r2SCAN+rVV10 predicts that C22H28CoN2O10 in #2 has a nitrogen electric field gradient (V_zz) of -7.16 ×10²¹ V/m², an EFG asymmetry parameter η at the N site of 0.16, an absolute value of eQV_zz/h at the nitrogen nucleus of 3.54 MHz, a highest pure quadrupole resonance frequency of nitrogen of 2.79 MHz, a cobalt electric field gradient (V_zz) of -12.1 ×10²¹ V/m² and an EFG asymmetry parameter η at the Co site of 0.42.

r2SCAN+U+rVV10 predicts that K2NiI4 in #2 has a nickel electric field gradient (V_zz) of 3.35 ×10²¹ V/m², an EFG asymmetry parameter η at the Ni site of 0.30, an absolute value of eQV_zz/h at the nickel nucleus of 13.1 MHz and a highest pure quadrupole resonance frequency of nickel of 6.67 MHz.